Simulation summary

Within r2SCAN, O3 Sr5 (Pmmn) is found to have a formation energy per atom of -2.18 eV per atom.
O5 Sb1 Y2 (P-1) was studied in r²SCAN+rVV10, where its formation energy per atom equals -3.07 eV per atom.
Sb2 Sn3 Te6 (Cmcm) was studied in r²SCAN+rVV10, where its formation energy per atom equals -0.18 eV per atom.
Fe2 Ge1 W4 (I4/mmm) was studied in r2SCAN, where its formation energy per atom equals 0.02 eV per atom.
CuHf2O5 (P212121) was studied in r2SCAN, where its formation energy per atom equals -2.91 eV per atom.
Ca1 La2 Te4 (I-42d) was studied in r2SCAN, where its formation energy per atom equals -1.87 eV per atom.
Within r2SCAN, Be4NiO5 (Pmn21) is found to have a formation energy per atom of -2.57 eV per atom.
Ga2 Mg1 S4 (I-4) was studied in r²SCANh, where its formation energy per atom equals -1.11 eV per atom.
Ba2SnGeO6 (Pnma) was studied in r2SCAN, where its formation energy per atom equals -2.44 eV per atom.
Within r2SCAN, Ga5 O4 Ti1 (C2/m) is found to have a formation energy per atom of -1.65 eV per atom.
Ag1 Hf2 Se4 (Fd-3m) was studied in r²SCAN+rVV10, where its formation energy per atom equals -1.18 eV per atom.
F1 O1 Rh1 (Pnma) was studied in r2SCAN, where its formation energy per atom equals -1.22 eV per atom.
As4 Sn2 Ti1 (P3m1) was studied in r²SCAN+rVV10, where its formation energy per atom equals -0.30 eV per atom.
Ag1 Hg1 Te2 Tl1 (Pnma) was studied in r²SCAN+rVV10, where its formation energy per atom equals -0.20 eV per atom.
Si1 Ta1 (Pnma) was studied in r2SCAN, where its formation energy per atom equals -0.43 eV per atom.
In3Ti2N5 (P3) was studied in r2SCAN, where its formation energy per atom equals -0.78 eV per atom.
Al1 As1 O4 (I-4) was studied in r²SCAN+rVV10, where its formation energy per atom equals -2.18 eV per atom. In the lab, Al1 As1 O4 (P3121) shows a formation enthalpy of -1431.1 kJ/mol (298.15 K).
Within r²SCAN+rVV10, Te4 V5 (C2/m) is found to have a formation energy per atom of -0.55 eV per atom.
Within r²SCAN+rVV10, Al1 P2 Sc1 (P3m1) is found to have a formation energy per atom of -1.15 eV per atom.
Within r2SCAN, Pd2HfO6 (P-31m) is found to have a formation energy per atom of -1.51 eV per atom.
Within r²SCAN+rVV10, Ag4PtSe3 (P-1) is found to have a formation energy per atom of -0.17 eV per atom.
Within r2SCAN, B8 Ti1 V3 (P6/mmm) is found to have a formation energy per atom of -0.85 eV per atom.
Within r²SCAN+rVV10, Mo1 O4 Sn2 (P21/c) is found to have a formation energy per atom of -1.71 eV per atom.
Co2 F7 Ga1 (P-1) was studied in r²SCAN+U, where its formation energy per atom equals -2.56 eV per atom.